{"formula": "LiCaBiN2", "sg": "Pmmm", "xc": "DFT-r2SCAN", "magnetic moment per atom [μB per atom]": 0.00}
{"formula": "PbSe₄", "sg": "P2₁2₁2₁", "xc": "r²SCAN+rVV10", "magnetic moment per atom [μB per atom]": 0.00}
{"formula": "Li3Ag2F4", "sg": "P3m1", "xc": "DFT-r2SCAN", "magnetic moment per atom [μB per atom]": 0.00}
{"formula": "Ni₂TlO₄", "sg": "Fd-3m", "xc": "DFT-r2SCAN", "remark": "the magnetic order is undecided", "magnetic moment per atom [μB per atom]": 0.00}
{"formula": "MgTi2O5", "sg": "Cmc21", "xc": "DFT-r2SCAN", "magnetic moment per atom [μB per atom]": 0.00}
{"formula": "AlScMg₁₂Li₂O₁₆", "sg": "Pmmm", "xc": "r²SCAN+rVV10", "magnetic moment per atom [μB per atom]": 0.00}
{"formula": "LiSi₂As₃", "sg": "Cmc2₁", "xc": "DFT-r2SCAN", "magnetic moment per atom [μB per atom]": 0.00}
{"formula": "RuS₂", "sg": "Pbca", "xc": "DFT-r2SCAN", "magnetic moment per atom [μB per atom]": 0.00}